Simulation summary

compound  case  theory  remark  result
ScF3(100), fivefold site  ligand transfer F* + Sn(acac)2 → acac* + SnF(acac), which hands acac to a top Sc atom (originally bonded to 5 F), A = 1.62 nm² per surface cell  RPBE//r2SCAN+rVV10  not checked against measurements; the product has a lower form  ΔE_rxn (separated reactants → separated products) 0.95 eV; product desorption energy 0.95 eV
reaction CH* → C* + H* on Ni-terminated δ-Ni2Si(100) (axes b < a < c) precovered with 13.4 Si per nm²  lateral cell area: 1.05 nm²  RPBE//rev-vdW-DF2  not checked against measurements; the surface itself rearranges  reaction energy at infinite separation of the adsorbed species 0.54 eV
reaction Ru(Me-amd)(CO)* → Ru(Me-amd)* + CO* on Al/Ru-terminated RuAl(110)  Me-amd: N,N'-dimethylacetamidinate  RPBE//rev-vdW-DF2  this method puts whole depositions too far uphill  reaction energy at infinite separation of the adsorbed species -0.90 eV
Ir(acac)3 → Ir(CH3C(O)CHC(CH2)O)(acac)2 + H (reactant and products adsorbed on Ir(100))  acac: acetylacetonate  rev-vdW-DF2  this method puts whole depositions too far uphill  reaction energy at infinite separation of the adsorbed species -1.65 eV
Ge(100)(2×1)-Br, one Br atop each dimer atom  etch step (*Ge)2(*GeBr)GeBr + F(g) → (*Ge)2GeBrF + *GeBr• (F• breaking the Ge-Ge dimer bond), A = 1.28 nm² per surface cell  HSE06-D3(BJ)//r2SCAN+rVV10 with a ωB97M-V cluster correction  not checked against measurements  ΔE from the separated reactants to the product -2.73 eV
otherwise bare GaSb(110)  reaction CH3* + H* → CH4(g) (recombinative desorption) at two top atoms that face each other across a trough (Ga-CH3 and Sb-H), lateral cell area of 1.58 nm²  RPBE//r2SCAN+rVV10  not checked against measurements  reaction energy ΔEr to the isolated products -1.19 eV; pre-desorption reaction energy (to adsorbed products) -1.06 eV; desorption energy of the gaseous product -0.13 eV
reaction N2H4* → 2 NH2* on Ru(10-15) precovered with 0.6 cymene per nm²  1.69 nm² cell, cymene: p-cymene  r2SCAN+rVV10//rev-vdW-DF2  not checked against measurements; the search may have missed a lower arrangement of the layer  reaction energy at infinite separation of the adsorbed species -2.67 eV
(100) facet of HfF4  ligand transfer F* + SiCl4 → Cl* + SiFCl3, which hands Cl to a top Hf atom (originally bonded to 6 F; already with 2 Cl in place of as many F), A = 1.52 nm² per surface cell  RPBE//r2SCAN+rVV10  not checked against measurements; other bonds change too  ΔE_rxn (separated reactants → separated products) 0.81 eV; reaction energy from the separated reactants to the adsorbed products, before desorption 1.06 eV; product desorption energy -0.25 eV
decomposition of surface-bound H2O to surface-bound OH and H on Rh(111) with 11.9 coadsorbed F atoms per nm²  lateral cell area: 1.01 nm²  optB88-vdW//rev-vdW-DF2  not checked against measurements  reaction energy at infinite separation of the adsorbed species 2.04 eV
(110) facet of MgF2  ligand transfer F* + AlCl(CH3)2 → Cl* + AlF(CH3)2, which hands Cl to a top Mg atom (originally bonded to 5 F), A = 1.58 nm² per surface cell  HSE06-D3(BJ)//r2SCAN+rVV10  not checked against measurements; the ligand ends on another atom  ΔE_rxn (separated reactants → separated products) 0.08 eV
amorphous-phase Zr2Al2O7  reaction Al-O + H2 → Al-H + H-O of one molecule with one Al-O bond, at a single typical bond 2.08 Å long, where the attacked aluminum has 5 Al–O bonds and the leaving oxygen has 2 O–Al and 2 O–Zr bonds, the reacting one at 91°, 94° and 109° to the others  rev-vdW-DF2 on r2SCAN+rVV10 geometries  the same calculation in r2SCAN+rVV10 missed its lab check on reaction energies; a learned potential made the glass; other bonds change too; the search is unsure in glasses with a metal  product-state energy with the free molecule plus empty glass as the zero of energy (negative = more stable) 1.42 eV
TiSi2(131) surface step SiCl2OCH(CH3)2(ad) → SiClOCH(CH3)2(ad) + Cl(ad) (Strukturbericht C54, Si/Ti-terminated, cell edges a < b < c)  -  rev-vdW-DF2  not checked against measurements  reaction energy at infinite separation of the adsorbed species -0.86 eV
amorphous-phase Ta2O5  reaction Ta-O + HBr → Ta-Br + H-O of one molecule with one Ta-O bond, lowest located in a site search for this bond type  PBE0-D3(BJ) on r2SCAN+rVV10 geometries  the same calculation in r2SCAN+rVV10 missed its lab check on reaction energies; a learned potential made the glass; the search is unsure in glasses with a metal; the attacked bond doesn't fully break  product-state energy with the free molecule plus empty glass as the zero of energy (negative = more stable) -0.47 eV
the reaction AlH(Me-amd)* → AlH* + Me-amd* on Al/Cu-terminated η2-CuAl(001) (axes b < c < a)  Me-amd: N,N'-dimethylacetamidinate  r2SCAN+rVV10//rev-vdW-DF2  this method puts whole depositions too far uphill  reaction energy at infinite separation of the adsorbed species 0.19 eV
clean (110) face of GeO2 in the tetragonal rutile structure  etch step *OH + *OH → *O + H2O(g) (H2O forming from OH and a neighbouring OH; once the site has reacted with 2 HF), 1.07 nm² slab model  RPBE//r2SCAN+rVV10  not checked against measurements; other bonds change too; sensitive to the slab's thickness; the initial surface may have a lower form  reaction energy (to the separated products, at the best site found) 1.06 eV
reaction Al(EtCp)* → Al* + (EtCp)* on Al-terminated Ni2Al3(10-11)  -  rev-vdW-DF2  this method puts whole depositions too far uphill  reaction energy at infinite separation of the adsorbed species -0.77 eV
surface reaction Mo(C6H6)2* → Mo(C6H6)* + C6H6* on tetragonal MoSi2(110) (Mo/Si termination)  -  rev-vdW-DF2  this method puts whole depositions too far uphill  reaction energy at infinite separation of the adsorbed species -1.92 eV
dissociation step *SiF(CH3)2 → *SiFCH3 + *CH3 on the (111) facet of Pt  -  rev-vdW-DF2  not checked against measurements  reaction energy at infinite separation of the adsorbed species -0.55 eV
reaction Si3H8* → SiH3SiHSiH3* + H* on Ru/Si-terminated CsCl-type RuSi(110) with 6.2 CO per nm² preadsorbed  lateral cell area: 0.97 nm²  RPBE//rev-vdW-DF2  not checked against measurements; it may split as it lands; an adsorbed state may be short-lived  reaction energy at infinite separation of the adsorbed species 0.26 eV
amorphous WO3  reaction W-O + HF → W-F + H-O of one molecule with one W-O bond, at one 1.93 Å bond picked as typical, with the attacked W bonded to 6 O, and the leaving O to 2 W at an angle of 109° to the bond  rev-vdW-DF2 on r2SCAN+rVV10 geometries  the same calculation in r2SCAN+rVV10 missed its lab check on reaction energies; a learned potential made the glass; its cells are open ones, with large voids; the search is unsure in glasses with a metal; the attacked bond doesn't fully break  product-state energy with the free molecule plus empty glass as the zero of energy (negative = more stable) -0.21 eV
decomposition of surface-bound SiBrCH3 to surface-bound SiCH3 and bromine adatom on Mo(110)  -  RPBE//rev-vdW-DF2  not checked against measurements  reaction energy at infinite separation of the adsorbed species -1.74 eV
amorphous-phase HfSiO4  reaction Hf-O + H2S → Hf-SH + H-O of one molecule with one Hf-O bond, one typical bond, r = 2.02 Å, θ(Hf–O–Hf) = 113°/147° to it, nearest neighbors of attacked Hf: 6 O, of leaving O: 3 Hf  PBE0-D3(BJ) on r2SCAN+rVV10 geometries  the same calculation in r2SCAN+rVV10 missed its lab check on reaction energies; a learned potential made the glass; other bonds change too; the search is unsure in glasses with a metal; the attacked bond doesn't fully break; includes a lasting rearrangement of the glass  product-state energy with the free molecule plus empty glass as the zero of energy (negative = more stable) 0.50 eV
the reaction Si3H8* → SiH3SiH2SiH2* + H* on Si-terminated CoSi2(111) precovered with 1.3 iPr-amd per nm²  1.49 nm² cell, iPr-amd: N,N'-diisopropylacetamidinate  RPBE//rev-vdW-DF2  not checked against measurements  reaction energy at infinite separation of the adsorbed species 0.46 eV
Al-adatom-stabilized clean AlN(0001)-(2×2) surface  reaction AlCl3(g) → AlCl2* + Cl* (dissociative adsorption; AlCl2 goes to the Al adatom and Cl to the Al rest atom) at an adatom and the nearest rest atom (bare Al and bare Al), lateral cell area of 1.00 nm²  RPBE//r2SCAN+rVV10  not checked against measurements; one fragment hasn't reached its own site; other bonds change too  ΔE_rxn from the separated reactants to the product -1.98 eV
the reaction CH3NCH2* → CH3NCH* + H* on Al-terminated NiAl(100)  -  optB88-vdW//rev-vdW-DF2  not checked against measurements  reaction energy at infinite separation of the adsorbed species -0.35 eV
the reaction Si3H8* → SiH3SiHSiH3* + H* on Si-terminated TaSi2(10-12) precovered with 7.9 CH3 per nm²  1.53 nm² cell  RPBE//rev-vdW-DF2  not checked against measurements; the surface itself rearranges; the layer rearranges into a lower form than its reference; an adsorbed state may be short-lived; it may split as it lands; the layer rearranges into a higher form than its reference, and a lower one may exist; the layer has a lower arrangement that the search missed  reaction energy at infinite separation of the adsorbed species 0.91 eV
the reaction Al(CH3)3* + NiCl2* → Al(CH3)3Cl* + NiCl* on Ni(111)  -  optB88-vdW//rev-vdW-DF2  this method puts whole depositions too far uphill; a bond is so stretched that an adsorbate may be little more than its pieces  reaction energy at infinite separation of the adsorbed species 0.27 eV
Cl/Si0.5Ge0.5(100)-(2×1) at a coverage of one Cl on each dimer atom  etch step (*Ge)GeCl3 → *GeCl + GeCl2(g) (GeCl2 leaving; once the site has reacted with 2 HCl), Ge site (starting bonds Cl 2.15, Cl 2.15, Cl 2.16, Ge 2.49 Å) whose 2.15 Å and 2.49 Å bonds are both broken, cell area 1.22 nm²  HSE06-D3(BJ)//r2SCAN+rVV10  not checked against measurements; includes the strain of a crowded layer; may include the relief of strain in an etched pit; one random arrangement of the alloy  reaction energy to the pre-desorption adsorbed state 0.12 eV
α-Al2O3(0001) hydroxylated to 15.3 bridging OH/nm²  reaction O-H* + (O)2SiH2* → (O)3SiH* + H2 (later ligand exchange; following O-H* + SiH2Cl2 → O-SiH2Cl* + HCl and then O-H* + O-SiH2Cl* → (O)2SiH2* + HCl; the grafted Si is bonded to two O of the surface), lateral cell size 1.37 nm²  RPBE//r2SCAN+rVV10  not checked against measurements  reaction energy ΔE with the products at infinite separation -0.41 eV; energy of reaction to the adsorbed products, without desorption -0.38 eV; desorption energy of the gas-phase product -0.02 eV
porous organosilicate glass (SiCOH) with two methyl groups to three Si (modelled as Si27C18O45H54)  reaction Si-CH3 + HBr → Si-Br + CH4 of one molecule with one Si-CH3 bond, mean over 3 typical bonds  r2SCAN+rVV10  this method missed its lab check on reaction energies; the glass is a bond-switching model  reaction energy (relative to the gas-phase molecule and pristine glass, by-product in the gas phase, negative if exothermic) -0.99 eV
clean Si(001)-(2×1) surface, εxx = εyy = +1.5%  reaction Pb (adatom) + Si (top layer) → Pb (top layer) + Si (adatom) (an adatom's exchange into the top layer), lateral cell area of 2.44 nm²  rev-vdW-DF2//r2SCAN+rVV10  not checked against measurements; a bare dimer is flat rather than buckled in some state; on this stretched face a flat dimer may be lower  E_rxn 0.41 eV; reaction energy for forming the product at the most favorable site found 0.24 eV
reaction MoF5* + SiH3* → MoF4* + SiH3F* on the Si-terminated Mo5Si3(110) surface  -  optB88-vdW//rev-vdW-DF2  this method puts whole depositions too far uphill  reaction energy at infinite separation of the adsorbed species 0.02 eV